Calculated properties

SevenNet-0 (machine-learned potential) run on ordered Mg0.5Hg0.5Se0.5Te0.5 in No. 156 finished: shear modulus (VRH average) = 9.84 GPa, polycrystalline Young's modulus (Hill) = 27.19 GPa, single-crystal elastic constant C11 = 47.39 GPa, single-crystal elastic constant C12 = 32.28 GPa, single-crystal elastic constant C13 = 30.82 GPa, single-crystal elastic constant C33 = 65.18 GPa
PET-OMAD-S+D3(BJ) (machine-learned potential) run on InGaSeTe in Cm finished: shear modulus (VRH average) = 17.98 GPa, polycrystalline Young's modulus (Hill) = 45.69 GPa, ν_VRH = 0.271